According to r2SCAN meta-GGA, a Zn atom (bonded to 4 O; 3.77 Å from the defect) at an O vacancy holding two H (charge +2; as one H on metal and a hydroxyl; the missing O was bonded to 2 In and 2 Zn; nearest metals In at 2.1 Å, Zn at 2.1 Å, Zn at 2.4 Å, In at 2.8 Å and Zn at 3.0 Å) in amorphous In-Zn mixed oxide with a molar In-to-Zn ratio of 1:2 (remark: such values missed their lab check; a learned potential made the glass) has a quadrupole coupling C_Q of ⁶⁷Zn of -16.5 MHz and a field-gradient asymmetry η of 0.76.
At the HISS level, Na in an interstitial position adjacent to a substitutional Zn dopant in c-elemental silicon (total magnetization (μB): 1 for q = 0, 0 for q = -1) (remark: such values missed their lab check) shows an emission width at 0 K (electron capture at charge 0) of 0.20 eV and an emission width at 0 K (hole capture at charge -1) of 0.11 eV.
At the r2SCAN on HSE06 geometries level, Hf incorporated on the Al sublattice adjacent to Ca incorporated on the Al sublattice in α-aluminium oxide (charge +2, spin 1, about C1 symmetry, nucleus: O with 4 Al at 1.88 to 2.16 Å and 1 O at 2.13 Å, 7.15 Å from the atom with the most spin) shows a quadrupole coupling eQVzz/h of ¹⁷O of -7.16 MHz and a net spin on the atom (in its Voronoi cell) of 0.434 electrons.
According to HSE06 hybrid DFT, Mg on Al's site next to Mg on Al's site in wurtzite AlN [P63mc] (in its lowest form at each charge) (remark: not checked against measurements) has a change in formation energy at a hydrostatic volume change of -1.5% (charge +1, Fermi level at the valence band top) of 222 meV, a change in formation energy at a hydrostatic volume change of +1.5% (charge +1, Fermi level at the valence band top) of -222 meV, a change in formation energy at -2% biaxial strain in the (001) plane (charge +1, Fermi level at the valence band top) of 297 meV, a change in formation energy at -1% strain under uniaxial stress along [100] in the most favourable orientation (charge +1, Fermi level at the valence band top) of 15 meV and a change in formation energy at +1% strain under uniaxial stress along [100] in the most favourable orientation (charge +1, Fermi level at the valence band top) of -106 meV.
At the TASK on r2SCAN geometries level, the F-43m phase of BP with Te-for-P substitution at 3.12% of the P positions (doping level 1.3×10²¹ cm⁻³) (regularly spaced neutral dopants, constrained to the pristine r2SCAN cell, no SO coupling) (remark: the same calculation in HSE06 missed its lab check) shows a calculated change in the band gap (undoped host with as many electrons in jellium) of -0.019 eV, an optical effective mass (undoped host with as many electrons in jellium) of 0.386 m_e and a unscreened plasma energy (undoped host with as many electrons in jellium) of 2.19 eV.
According to TASK, a near-interface V_C at SiO2/4H-SiC(1-100) (4-fold Si-coordinated site in 4H-SiC, 1.2 Å away from interface 2) (remark: one site in one model; a metastable level in HSE06; not converged with the cell's size; the same calculation in HSE06 missed its lab check) has a transition level above valence band of 4H-SiC (+2/+1) of 1.58 eV.
According to r2SCAN on HSE06 geometries, vanadium (V, which isn't a vacancy) on Mg's site in MgO [Fm-3m] (charge +2, spin 1/2, about D4h symmetry, nucleus: O with 1 V at 1.90 Å and 5 Mg at 2.16 to 2.37 Å, 1.9 Å from the atom with the most spin, mean of 2 alike) has a quadrupole coupling eQVzz/h of ¹⁷O of -1.07 MHz and a net spin on the atom (in its Voronoi cell) of -0.028 electrons.
According to RPBE-D3//r2SCAN+rVV10, SiH2(NEt2)2 adsorbed on fluorinated rutile TiO2(110), with 5.2 terminal F and 5.2 bridging F per nm² (coverage 0.65 per nm², reacted: SiC8H22N2F (with F from the surface, unbound), 1 Si-H bond opened and 1 N-H bond formed) (remark: not checked against measurements; electrons probably enter the slab's conduction band, so it's sensitive to the cell and method; depends on the slab's thickness; the surface is metastable, as it has a lower form; other products may be lower) has a reactive adsorption energy from the gas (negative if exothermic) of -3.50 eV.
According to HSE06 hybrid DFT, a missing As atom adjacent to C incorporated on the As sublattice in zinc-blende gallium(III) arsenide [F-43m] (total magnetization (μB): 0 for q = 0, 1 for q = -1, metastable minimum for q = 0) (remark: one charge is never the lowest (negative U); such energies were too low in their lab check) has a vertical photoionization energy (electron release from charge -1) of 0.61 eV and a vertical emission energy if radiative (hole capture at charge -1) of 0.74 eV.
At the HSE06 hybrid DFT level, B on C's site next to Cl on C's site in 4H-SiC [P63mc] (4H polytype, charge -1, spin 1/2, on the hexagonal site of C and the quasi-cubic site of C, about C1 symmetry, nucleus: Si with 3 C at 1.83 to 1.84 Å, 1 Cl at 2.45 Å and 3 Si at 2.64 to 2.65 Å, with the most spin) (remark: the isotropic part lacks core polarization) shows a principal ²⁹Si hyperfine value (smallest in size) of -91.9 MHz, a principal ²⁹Si hyperfine value (middle in size) of -91.9 MHz and a principal ²⁹Si hyperfine value (largest in size) of -226 MHz.
At the transition-state theory with Eckart tunneling on PBE0-D3(BJ)//ωB97X-D3(BJ) level, the gas-phase protolysis MoF6 + CH3SH → Mo(CH3S)F5 + HF (remark: the same calculation in ωB97M-V missed its lab check on rates) shows a log10 of the rate constant in cm³ molecule⁻¹ s⁻¹ (100 °C, high-pressure limit) of -22.1, a log10 of the rate constant in cm³ molecule⁻¹ s⁻¹ (200 °C, high-pressure limit) of -20.4, a log10 of the rate constant in cm³ molecule⁻¹ s⁻¹ (300 °C, high-pressure limit) of -19.3 and a log10 of the rate constant in cm³ molecule⁻¹ s⁻¹ (400 °C, high-pressure limit) of -18.5.
According to r2SCAN+rVV10 on rev-vdW-DF2 geometries, an ordered monolayer of the alkyne C10H18 (R-C≡CH → RCC* + ½ H2, R = octyl) on clean platinum (111) surface (4.28 molecules/nm², 2 per cell) (remark: not checked against measurements) has a reaction energy per molecule (from the uncoated surface and the gas, negative if favourable) of -2.04 eV and a work function of the uncoated surface of 5.84 eV.
At the DFT (PBEsol) level, randomly distributed substitutional Zn on Ru sites in RuAl (ruthenium monoaluminide) [Pm-3m] (6% of Ru sites, equivalent to 2.8 per 100 total lattice sites) shows a density of states at the Fermi level of 0.72 states/(eV atom).
According to HSE06 hybrid DFT, an O vacancy with added H near the interface of orthorhombic Hf0.5Zr0.5O2(100) on amorphous SiO2 (3.0 Å into the orthorhombic Hf0.5Zr0.5O2 from interface 1) (remark: one site in one model; includes a wider rearrangement of the stack; not checked against measurements) has a binding energy (positive if bound) relative to a free H atom (charge -1 before and after) of 2.82 eV and a binding energy (positive if bound) relative to a free H atom (Fermi level at the CBM of orthorhombic Hf0.5Zr0.5O2) of 2.42 eV.
According to transition-state theory on r2SCAN+rVV10, a single Zr adatom on Ta(110) (remark: this method missed its lab check on barriers) has a rate per path of hopping in the easiest direction (25 °C) of 3.5e+08 s⁻¹, a rate per path of hopping in the easiest direction (100 °C) of 2e+09 s⁻¹, a rate per path of hopping in the easiest direction (250 °C) of 1.5e+10 s⁻¹ and a rate per path of hopping in the easiest direction (400 °C) of 4.4e+10 s⁻¹.
At the HSE06 ΔSCF on r2SCAN geometries level, a missing O atom adjacent to N incorporated on the O sublattice in rhombohedral lanthanum aluminum oxide (charge -1, atom: O with 2 Al at 1.88 to 1.92 Å and 4 La at 2.52 to 2.81 Å, 2.7 Å from the defect) (remark: such values missed their lab check) shows a core-level O 1s binding-energy shift (relative to the perfect crystal) of -0.24 eV.
At the PBEsol (partly with r2SCAN force constants) + T-matrix and Boltzmann transport level, P incorporated on the O sublattice in bixbyite indium sesquioxide (BTE-RTA, T = 300 K, n_def = 1 × 10^20 cm^-3, charge q = +3, P relaxed into a vacancy–P_i-like complex, phonon–electron scattering omitted) (remark: the same calculation in r2SCAN missed its lab check on dopants that give free carriers; the defect's scattering is probably a little low) shows a phonon frequency (below which 50% of the heat is carried) of 1.1 THz and a phonon mean free path (below which 50% of the heat is carried) of 120 nm.
According to r2SCAN meta-GGA, Cr substituting for Ga at an undissociated basal screw dislocation in GaN (gallium(III) nitride) [P63mc] (Burgers vector 1/3⟨11-20⟩, line along ⟨11-20⟩, core structure: shuffle set, in the middle of a six-membered ring, one defect per 12.7 Å of line) has a distance from Cr to its nearest atom (at the core, charge 0) of 1.92 Å, a Löwdin charge of Cr (at the core, charge 0) of 1.28 e, a Hirshfeld moment of Cr (at the core, charge 0) of 2.71 μB, a distance of its best site from the core's centre (charge 0) of 1.8 Å and an excess Voronoi volume of its best site in the clean core (charge 0) of 2.1 %.
According to rev-vdW-DF2//r2SCAN+rVV10, the etch step (*Ge)GeI3 + H(g) → *Ge• + GeHI3(g) (H• breaking the last Ge-Ge back bond) on H-terminated Ge(111) (one H per surface Ge atom) (1.25 nm² supercell) (remark: not checked against measurements) has an adsorption energy before reaction (negative if bound) of -0.09 eV.
According to r2SCAN+rVV10, SiH2(NHtBu)2 adsorbed on fluorinated bixbyite Y2O3(111), with 3.1 bridging F per nm² (molecular adsorption, coverage 0.52 nm⁻²) has a net Bader charge on the adsorbate of 0.06 e and a vacuum level shift on adsorption of -0.08 eV.
At the r2SCAN on r2SCAN+rVV10 geometries level, a Mg atom (in C5H5Mg; bonded to 5 C, and to 3 O of the surface) of the adsorbed product of the step O-H* + MgCp2 → O-Mg(C5H5)* + CpH on hydroxylated monoclinic HfO2(001), with 7.6 bridging OH per nm² (coverage 0.95 per nm²) (remark: the product may have lower forms) shows a Bader charge of Mg (ground state) of 1.67 e, a Bader charge of Mg (with the core hole, counting its charge) of 2.23 e and an adsorbate's gain of Bader electrons with the core hole (which overstates the charge transfer) of 0.21.
At the r2SCAN+rVV10 level, a B atom (in B2H6; bonded to 3 H, and to O of the surface) of reacted B2H6 (rearranged) on fluorinated wurtzite ZnO(10-10), with 11.9 F per nm² (coverage 0.75 per nm²) (remark: the surface is metastable, as it has a lower form; other products may be lower) shows a shortest bond length B-H of 1.20 Å, a longest bond length B-H of 1.33 Å, a bond length B-O (to the surface) of 1.42 Å and a height above the adsorbate-free surface's top heavy atom of -0.4 Å.
According to RPBE on r2SCAN geometries, vacancy-mediated Os diffusion in Ti3SiC2 (titanium silicocarbide) [P63/mmc] (Si-site substitutional–vacancy pair, vacancy also on the Si site) (remark: not checked against measurements; the host rearranges differently round the pair and the lone vacancy) has a solute-vacancy binding energy (positive if they attract) of 0.01 eV.
At the optB86b-vdW on r2SCAN geometries level, vacancy-mediated K diffusion in TiSi2 (titanium disilicide) [Fddd] (substitutional on the Si site, paired with a Si vacancy, a < b < c setting, chemical potentials limited by the elemental phases or spontaneous vacancy formation, competing compounds neglected) (remark: the same calculation in r2SCAN missed its lab check; diffusion in real samples may be far faster) shows an activation energy of diffusion with equilibrium vacancies (Ti-rich) of 1.97 eV and an activation energy of diffusion with equilibrium vacancies (Si-rich) of 2.80 eV.